r²SCAN+rVV10 with HSE06 band edges predicts that 1L SnS supported on CoSi2(111) (remark: this method failed a lab check: a barrier's change between two contacts, against spectra) has an n-type Schottky barrier height of 1.30 eV and a p-type Schottky barrier height of 0.836 eV. r²SCAN+rVV10 predicts that cubic ScAl3(110)/tetragonal Mo3B2(100) has a separation work of 4.13 J/m², a d_min (film–substrate) of 2.20 Å and a contact potential difference Φ(ScAl3) − Φ(Mo3B2) of 0.240 eV.